According to HSE06 on r2SCAN geometries, a Ga atom (bonded to 4 O; 2.47 Å from the defect) at an O vacancy holding two H (charge +2; as one H on metal and a hydroxyl; the missing O was bonded to 2 In, 1 Ga and 1 Zn; nearest metals Ga at 1.7 Å, Zn at 2.0 Å, In at 2.6 Å, In at 2.9 Å and Ga at 3.1 Å) in low-density a-InGaZnO4 (ρ = 5.53 g/cm³) (remark: such values missed their lab check; a learned potential made the glass) has a quadrupole coupling C_Q of ⁷¹Ga of 39.3 MHz.